Calculated properties

Compound	Symmetry	System	Method	Result
Ba₂GaWO₆	R3̄m	-	HSE	calculated band gap 1.2 eV
LaAc₂P₃	Immm	-	r2SCAN+rVV10	electron mass (along c) 0.17 m_e; electron mass (along a) 0.18 m_e; electron mass (along b) 0.19 m_e
Y₂CuB₄O₁₀	P2₁/c	-	r2SCAN+U	field gradient Vzz (Y) 8.36 ×10²¹ V/m²; field gradient's asymmetry (Y) 0.36; field gradient Vzz (Cu) -17.4 ×10²¹ V/m²; field gradient's asymmetry (Cu) 0.45; quadrupole coupling size (Cu) 92.3 MHz; highest NQR line (Cu) 47.7 MHz
C₁₂H₁₈O₂S	C2	-	r2SCAN+rVV10	volume 9 Å³/atom
Th₂ZrB₆C₃	P6/mmm	-	r²SCAN	absorption of a small sphere in water (400 to 700 nm) 19 μm²/μm³; absorption of a small sphere in water (700 to 1350 nm) 6.4 μm²/μm³
Au₅In	Cmmm	-	r²SCAN	field gradient Vzz (In) 0.91 ×10²¹ V/m²; field gradient's asymmetry (In) 0.86; quadrupole coupling size (In) 17.0 MHz; highest NQR line (In) 2.65 MHz
Ca₃C₃Te	P6̄m2	-	r²SCAN	electron mass (in the ab plane) 2.1 m_e; electron mass (along c) 0.57 m_e
TaCo₄Rh	F4̄3m	-	r²SCAN	magnetisation 1.14 T; spin polarisation at Fermi level -51 %
La₃Fe₂Ru₄	P1̄	-	r²SCAN	calculated band gap 0.0 eV
Pd3ZnIn2	P4/mmm	-	r²SCAN	formation energy -0.6 eV/atom
ruthenium monoboride (RuB)	P6₃/mmc	99Ru Mössbauer spectroscopy	r²SCAN	isomer shift against Ru metal (Ru) -0.23 mm/s; quadrupole coupling (Ru) -0.45 mm/s; field gradient Vzz (Ru) -5.81 ×10²¹ V/m²; field gradient's asymmetry (Ru) 0.00
PdAg₄Au₃	C2/m	-	r²SCAN	colour CIELAB (L*) 84; colour CIELAB (a*) 1; colour CIELAB (b*) 10; colour CIELAB (C*) 11